Within linear response in r2SCAN, RaAu (Cmcm) is found to have a λep (r2SCAN) of 0.37.
CuAl3 (P4/mmm) was studied in linear response in r2SCAN, where its λep (r2SCAN) equals 0.33.
ScSe (P63/mmc) was studied in linear response in r2SCAN, where its λep (r2SCAN) equals 0.60.
Within linear response in r2SCAN, CsTa6S8 (P-6) is found to have a λep (r2SCAN) of 0.51.
WIrPt (Imm2) was studied in linear response in r2SCAN, where its λep (r2SCAN) equals 0.51.
La3Ni (Pnma) was studied in linear response in r2SCAN, where its λep (r2SCAN) equals 0.94.
TaPt2 (Cmcm) was studied in linear response in r2SCAN, where its λep (r2SCAN) equals 0.41.
Within linear response in r2SCAN, ScPt3B (Cmm2) is found to have a λep (r2SCAN) of 0.45.
Within linear response in r2SCAN, NiBe2Al4 (Cmcm) is found to have a λep (r2SCAN) of 0.42.
Within linear response in r2SCAN, Hf2Nb2In (P4/nmm) is found to have a λep (r2SCAN) of 1.04.
Within linear response in r2SCAN, Zr2Mo2SiC3 (P63/mmc) is found to have a λep (r2SCAN) of 1.39.
Within linear response in r2SCAN, Ba2Pt2Ag (Immm) is found to have a λep (r2SCAN) of 0.31.
Within linear response in r2SCAN, KZr5N6 (P-3m1) is found to have a λep (r2SCAN) of 0.87.
SmAgBi2 (P4/nmm) was studied in linear response in r2SCAN, where its λep (r2SCAN) equals 0.39.
Within linear response in r2SCAN, Ho4Sb3 (I4/mmm) is found to have a λep (r2SCAN) of 0.41.
Nb3C2Se (P63/mmc) was studied in linear response in r2SCAN, where its λep (r2SCAN) equals 0.47.